[transition-state theory on optB88-vdW//r²SCAN+rVV10] amorphous SiO₂ with 4.1 OH per 100 Å² of surface, (1-ethyl-1,4-cyclohexadiene)(ethylbenzene)ruthenium adsorbed on a full inhibitor layer of (dimethylamino)trimethylsilane (bound by SiMe3(NMe2) + H* → SiC3H9* + C2H7N; 2.8 per nm²), 1.45 nm² supercell (remark: not checked against measurements; crowded by its periodic images; one patch of a glass that a learned potential made; the slab has a lower form; with estimated vibrations): base-10 logarithm of the rate constant for desorption of the intact molecule in s⁻¹ at 150 °C = 9.5, base-10 logarithm of the rate constant for desorption of the intact molecule in s⁻¹ at 250 °C = 11.4, base-10 logarithm of the rate constant for desorption of the intact molecule in s⁻¹ at 350 °C = 12.6
[transition-state theory on rev-vdW-DF2//r²SCAN+rVV10] amorphous TiO₂ with 4.1 OH per 100 Å² of surface, MoO2Cl2 adsorbed on a full inhibitor layer of (dimethylamino)trimethylsilane (bound by SiMe3(NMe2) + H* → SiC3H9* + C2H7N; 3.4 per nm²), less one molecule per cell,, 1.46 nm² supercell (remark: not checked against measurements; one patch of a glass that a learned potential made; with estimated vibrations): base-10 logarithm of the rate constant for desorption of the intact molecule in s⁻¹ at 250 °C = 12.4
[transition-state theory on rev-vdW-DF2//r²SCAN+rVV10] clean Ru(0001), methoxo(methyl)bis(methylcyclopentadienyl)hafnium adsorbed on a full inhibitor layer of bis(dimethylamino)dimethylsilane (bound by SiMe2(NMe2)2 → SiC6H17N2* + ½ H2; 1.9 per nm²), 1.57 nm² supercell (remark: not checked against measurements; with estimated vibrations): base-10 logarithm of the rate constant for desorption of the intact molecule in s⁻¹ at 150 °C = 11.7
[transition-state theory on HSE06-D3(BJ)//r²SCAN+rVV10] amorphous Al₂O₃ with 7.2 OH per 100 Å² of surface, inhibitor layer of octylphosphonic acid (bound by OctPO3H2 → OctPO3H2*), in-plane cell area 1.11 nm², areal density of 0.9 molecules/nm² (remark: r2SCAN+rVV10 missed its lab check on layers' densities and losses; one patch of a glass that a learned potential made; some protons have moved; the slab has a lower form): base-10 logarithm of the rate constant for desorption of the intact molecule in s⁻¹ at 150 °C = -8.9, base-10 logarithm of the rate constant for desorption of the intact molecule in s⁻¹ at 250 °C = -2.9, base-10 logarithm of the rate constant for desorption of the intact molecule in s⁻¹ at 350 °C = 1.2, base-10 logarithm of the rate constant for desorption of the intact molecule in s⁻¹ at 450 °C = 4.2
[transition-state theory on r²SCAN+rVV10] amorphous Si₃N₄ with 4.3×10¹⁴ cm⁻² NH₂ and 4.3×10¹⁴ cm⁻² NH, tetrakis(dimethylamido)hafnium adsorbed on a full inhibitor layer of trichloro(propyl)silane (bound by Si(nPr)Cl3 + H* → SiC3H7Cl2* + HCl; 2.6 per nm²), less one molecule per cell,, 1.16 nm² supercell (remark: not checked against measurements; a better pose may have been missed; one patch of a glass that a learned potential made; the slab has a lower form; with estimated vibrations): base-10 logarithm of the rate constant for desorption of the intact molecule in s⁻¹ at 150 °C = 12.9
[transition-state theory on rev-vdW-DF2//r²SCAN+rVV10] clean Cu(111), tetrakis(tert-butoxo)hafnium adsorbed on a full inhibitor layer of pyridine (bound by pyridine → C5H4N* + ½ H2; 4.7 per nm²), less one molecule per cell,, 1.48 nm² supercell (remark: not checked against measurements; with estimated vibrations): base-10 logarithm of the rate constant for desorption of the intact molecule in s⁻¹ at 150 °C = 12.8
[transition-state theory on optB88-vdW//r²SCAN+rVV10] bare TiN(100), HfCl4 adsorbed on a full inhibitor layer of butanethiol (bound by BuSH → C4H9S* + ½ H2; 5.6 per nm²), less one molecule per cell,, 1.78 nm² cell (remark: not checked against measurements; the reference layer relaxed to a lower form; with estimated vibrations): base-10 logarithm of the rate constant for desorption of the intact molecule in s⁻¹ at 150 °C = 12.5
[transition-state theory on optB88-vdW//r²SCAN+rVV10] Ge(100)-(2×1), with one H on each dimer atom, methylsilane adsorbed, 1.28 nm² cell (remark: not checked against measurements): base-10 logarithm of the rate constant for desorption of the intact molecule in s⁻¹ at 150 °C = 12.4, base-10 logarithm of the rate constant for desorption of the intact molecule in s⁻¹ at 250 °C = 12.9